DFT results

## BeHgSi2As4 (I-4, No. 82), interstitial hydrogen atom
r2SCAN+rVV10, against HSE06's band edges results
position of the defect's donor level below E_CBM: 0.95 eV
defect acceptor level above the valence band edge: 0.73 eV
energy separation between the deepest defect level and the nearest band edge: 0.73 eV
E_f(H_i⁺, EF = E_VBM): 1.12 eV

## ThPI (R-3m, No. 166), tellurium at the iodine position
r2SCAN+rVV10, against HSE06's band edges results
position of the defect's donor level below E_CBM: 1.56 eV
defect acceptor level above the valence band edge: 0.23 eV
energy separation between the deepest defect level and the nearest band edge: 0.23 eV

## InP (P4_2/mnm, No. 136), interstitial hydrogen atom
r2SCAN+rVV10, against HSE06's band edges results
position of the defect's donor level below E_CBM: 0.40 eV
defect acceptor level above the valence band edge: 1.15 eV
energy separation between the deepest defect level and the nearest band edge: 0.40 eV
E_f(H_i⁺, EF = E_VBM): 0.69 eV

## SiO2 (Ia-3, No. 206), interstitial sodium atom
r2SCAN, against HSE06's band edges results
position of the defect's donor level below E_CBM: 1.55 eV
energy separation between the deepest defect level and the nearest band edge: 1.55 eV

## ordered Hf1.5Zr1.5TaO3NS4 (P1, No. 1), phosphorus at the sulfur position
r2SCAN, against HSE06's band edges results
position of the defect's donor level below E_CBM: 1.72 eV
defect acceptor level above the valence band edge: 1.38 eV
energy separation between the deepest defect level and the nearest band edge: 1.38 eV
E_peak of the acceptor emission: 1.49 eV
classical carrier capture barrier ΔEb: 1.07 eV

## ordered Mg0.75Cd0.25S (P-43m, No. 215), thallium at the cadmium position
r2SCAN, against HSE06's band edges results
position of the defect's donor level below E_CBM: 1.42 eV
defect acceptor level above the valence band edge: 2.84 eV
energy separation between the deepest defect level and the nearest band edge: 1.42 eV

## Tl4PbU3O12 (Im-3m, No. 229), nitrogen at the oxygen position
r2SCAN, against HSE06's band edges results
position of the defect's donor level below E_CBM: 1.97 eV
dopant acceptor ionisation energy from the valence-band edge: 1.24 eV
energy separation between the deepest defect level and the nearest band edge: 1.24 eV

## LiCa6LaTi8O24 (Pm, No. 6), interstitial hydrogen atom
a hydrogen-like model (on r2SCAN's band mass) results
remark: a hydrogen-like estimate
position of the defect's donor level below E_CBM: 0.00 eV
energy separation between the deepest defect level and the nearest band edge: 0.00 eV

## half-Heusler TiRhSb (F-43m, No. 216), interstitial hydrogen atom
r2SCAN, against HSE06's band edges results
position of the defect's donor level below E_CBM: 0.52 eV
defect acceptor level above the valence band edge: 0.97 eV
energy separation between the deepest defect level and the nearest band edge: 0.52 eV

## w-BN (P6_3mc, No. 186), interstitial hydrogen atom
r2SCAN, against HSE06's band edges results
position of the defect's donor level below E_CBM: 2.76 eV
defect acceptor level above the valence band edge: 3.78 eV
energy separation between the deepest defect level and the nearest band edge: 2.76 eV
E_f(H_i⁺, EF = E_VBM): 2.15 eV

## RbCu3Te2 (P-3m1), Ni on Cu's site
r2SCAN, against HSE06's band edges results
position of the defect's donor level below E_CBM: 1.74 eV
dopant acceptor ionisation energy from the valence-band edge: 1.47 eV
energy separation between the deepest defect level and the nearest band edge: 0.65 eV

## NaAgBeSiS4 (Pc, No. 7), phosphorus at the sulfur position
r2SCAN, against HSE06's band edges results
position of the defect's donor level below E_CBM: 3.48 eV
energy separation between the deepest defect level and the nearest band edge: 1.55 eV
defect acceptor level above the valence band edge: 1.55 eV
classical carrier capture barrier ΔEb: 2.53 eV
E_peak of the acceptor emission: 2.06 eV

## LiGaTi2N4 (I-4, No. 82), aluminum at the titanium position
r2SCAN, against HSE06's band edges results
position of the defect's donor level below E_CBM: 2.26 eV
defect acceptor level above the valence band edge: 0.99 eV
energy separation between the deepest defect level and the nearest band edge: 0.99 eV

## BaCu2Te2 (Pnma, No. 62), interstitial hydrogen atom
r2SCAN, against HSE06's band edges results
position of the defect's donor level below E_CBM: 0.96 eV
defect acceptor level above the valence band edge: 0.33 eV
energy separation between the deepest defect level and the nearest band edge: 0.33 eV
E_f(H_i⁺, EF = E_VBM): 1.47 eV

## LaOSe (Cmce), interstitial H
r2SCAN, against HSE06's band edges results
position of the defect's donor level below E_CBM: 0.88 eV
defect acceptor level above the valence band edge: 0.52 eV
energy separation between the deepest defect level and the nearest band edge: 0.52 eV
E_f(H_i⁺, EF = E_VBM): 1.40 eV

## K2PbO2 (P-1, No. 2), nitrogen at the oxygen position
r2SCAN, against HSE06's band edges results
position of the defect's donor level below E_CBM: 2.29 eV
energy separation between the deepest defect level and the nearest band edge: 1.09 eV
dopant acceptor ionisation energy from the valence-band edge: 1.64 eV